First-principles data

At the DFT-LDA level, orthorhombic Sn2TlHf4 [Cmmm, no. 65] (remark: doubtful: it includes the strain energy of another functional's geometry) shows a formation energy of -0.08 eV per atom.